Calculated properties

Compound  Space group  Case  Method  Remark  Result
ordered Mg0.875Zn0.125O  P2/m, monoclinic  sheared by +2.4% between the [100] and [010] axes  DFT-r2SCAN  -  hole effective mass m_h* harmonically averaged over directions 2.347 mₑ; strain energy E_s 2.235 meV/atom; shear stress component 3.206 GPa
Zn3S2Se  P3m1, trigonal  under biaxial strain of +1.5% in the (0001) plane  DFT-r2SCAN  -  hole effective mass m_h* harmonically averaged over directions 0.429 mₑ; strain energy E_s 4.038 meV/atom; ⟨σ_∥⟩ (tension positive) 2.164 GPa
YbZnS2  R-3m, rhombohedral  at 8 GPa  DFT-PBE  4f levels left out  hole effective mass m_h* harmonically averaged over directions 0.631 mₑ
Cd2HfSnO6  C2/m, monoclinic  -  DFT (LDA)  -  hole effective mass m_h* harmonically averaged over directions 1.894 mₑ; VRH shear modulus G 59.82 GPa; E_Hill 163.2 GPa; ν_VRH 0.364; longitudinal wave velocity of the polycrystalline aggregate 5.726 km/s
Cu2InAlO4  P-3m1, trigonal  under biaxial strain of -1.6% in the (0001) plane  DFT-PBEsol  doubtful  hole effective mass m_h* harmonically averaged over directions 3.362 mₑ
ZnGeO2  P4/nmm, tetragonal  in the SnGeO2 lattice  rev-vdW-DF2  -  hole effective mass m_h* harmonically averaged over directions 1.012 mₑ
In3GaTe2Se2  -  2D sheet, uniaxial strain ε_yy = -2%, y in-plane and ⊥ shortest lattice vector  PBE+D3  doubtful  hole effective mass m_h* harmonically averaged over directions 0.245 mₑ
La2SSe2  P-6m2  -  DFT-PBE  -  hole effective mass m_h* harmonically averaged over directions 0.442 mₑ
GaAlO3  Pmn2_1, orthorhombic  under biaxial strain of -1% in the (001) plane  DFT-PBEsol  doubtful  hole effective mass m_h* harmonically averaged over directions 2.335 mₑ
MgZnO2  R3m  at 8 GPa  DFT-r2SCAN  -  hole effective mass m_h* harmonically averaged over directions 0.932 mₑ
Ag3SI  R3  -  DFT (LDA)  -  hole effective mass m_h* harmonically averaged over directions 0.847 mₑ
ordered W0.5Mo0.5O3  -  2D sheet, both in-plane lattice constants changed by -2%  DFT-r2SCAN  -  hole effective mass m_h* harmonically averaged over directions 1.141 mₑ; average in-plane stress σ_2D (+ tensile, − compressive) -5.015 N/m
PbSrPt2O6  P-6m2, hexagonal  -  DFT-PBEsol  doubtful  hole effective mass m_h* harmonically averaged over directions 2.059 mₑ
MgSnC2N4  C2/m  -  DFT-PBE  -  hole effective mass m_h* harmonically averaged over directions 0.361 mₑ
CdZnW2O8  P2, monoclinic  -  DFT-PBE  doubtful  hole effective mass m_h* harmonically averaged over directions 1.213 mₑ
Sc3GaO6  R3, rhombohedral  at 5 GPa  r2SCAN+D3(BJ)-ATM  -  hole effective mass m_h* harmonically averaged over directions 1.280 mₑ
HAlO2  Pa-3  -  DFT-PBE  -  hole effective mass m_h* harmonically averaged over directions 1.091 mₑ
rubidium lithium sulfate  P6_3, hexagonal  -  PBEsol+D3  doubtful  hole effective mass m_h* harmonically averaged over directions 3.550 mₑ
SnSiO4  Cmmm  at 6 GPa  DFT-PBE  -  hole effective mass m_h* harmonically averaged over directions 1.376 mₑ
BaTe2  I4/mcm  -  DFT-r2SCAN  -  hole effective mass m_h* harmonically averaged over directions 0.410 mₑ
Cd5Hg2S7  R3m, rhombohedral  -  DFT-PBEsol  -  hole effective mass m_h* harmonically averaged over directions 0.160 mₑ
ordered KCl0.75Br0.25  Pmmm, orthorhombic  (010) in-plane biaxial strain of +2.4%, no out-of-plane cell relaxation  LAK  doubtful  hole effective mass m_h* harmonically averaged over directions 1.087 mₑ
ordered Ge1.5Si1.5N4  R-3m, rhombohedral  under biaxial strain of +1.5% in the (0001) plane  DFT-PBE  -  hole effective mass m_h* harmonically averaged over directions 0.846 mₑ; strain energy E_s 7.688 meV/atom; ⟨σ_∥⟩ (tension positive) 9.218 GPa
octalithium plumbate  R-3, rhombohedral  under uniaxial strain of +1.6% in the [0001] direction, other dimensions fixed  DFT-PBE  doubtful  hole effective mass m_h* harmonically averaged over directions 1.581 mₑ
Ag3VO4  C2/c  -2.25% biaxial strain in the (001) plane, other dimensions held  DFT-PBEsol  -  hole effective mass m_h* harmonically averaged over directions 1.035 mₑ; strain energy E_s 6.492 meV/atom; ⟨σ_∥⟩ (tension positive) -3.595 GPa
TaNbO5  C2/m, monoclinic  under uniaxial strain of -3.6% in the [010] direction, other dimensions fixed  DFT-r2SCAN  doubtful  hole effective mass m_h* harmonically averaged over directions 1.748 mₑ
BaPbHf2O6  P4/mmm, tetragonal  -  LDA+U  doubtful  hole effective mass m_h* harmonically averaged over directions 1.504 mₑ
ordered W0.25Mo0.75S2  P-6m2, hexagonal  -  DFT-PBE  -  hole effective mass m_h* harmonically averaged over directions 0.691 mₑ
ordered Sn0.5Si0.5C  P-4m2, tetragonal  in the GeSiC2 lattice  r2SCAN+rVV10  -  hole effective mass m_h* harmonically averaged over directions 0.412 mₑ
BaCaHf2O6  P4/mmm, tetragonal  -  BLYP  doubtful  hole effective mass m_h* harmonically averaged over directions 1.319 mₑ
SnSi2GeO8  P-1  -  DFT-r2SCAN  -  hole effective mass m_h* harmonically averaged over directions 1.366 mₑ
SnO  Pmn21  -1% uniaxial strain along [001]  rSCAN  -  hole effective mass m_h* harmonically averaged over directions 0.866 mₑ